bare Ru(0001), reaction C4H10N* + H2O → BuNH2 + OH* at a full inhibitor layer of butylamine (bound by BuNH2 → C4H10N* + ½ H2; 2.5 per nm²), 1.57 nm² cell by RPBE//r2SCAN+rVV10 (remark: r2SCAN+rVV10 missed its lab check on layers' densities and losses) -> reaction energy (from the separated reactants to the adsorbed products) -0.63 eV, reaction energy (from the separated reactants to the separated products) -0.73 eV, desorption energy of the gaseous product -0.09 eV
α-cristobalite SiO2(101) with single silanols (one OH per surface Si) at 4.9 per nm², reaction O-SiH(NMe2)2* + O → O-Si(NMe2)2* + OH (hydrogen abstraction by a radical; following O-H* + SiH(NMe2)3 → O-SiH(NMe2)2* + HNMe2; the grafted Si is bonded to one O of the surface), 1.63 nm² cell by HSE06-D3(BJ)//r2SCAN+rVV10 (remark: not checked against measurements; other bonds change too) -> reaction energy (from the separated reactants to the separated products) -0.74 eV
CH2C(OH)CHCO* dissociation to CH2C(O)CHCO* + H* at the (111) surface of rhodium by optB88-vdW//rev-vdW-DF2 (remark: not checked against measurements) -> reaction energy (each species adsorbed separately) -0.20 eV
SiH2CH3* dissociation to SiHCH3* + H* at the (111) surface of copper by rev-vdW-DF2 (remark: not checked against measurements) -> reaction energy (each species adsorbed separately) 0.05 eV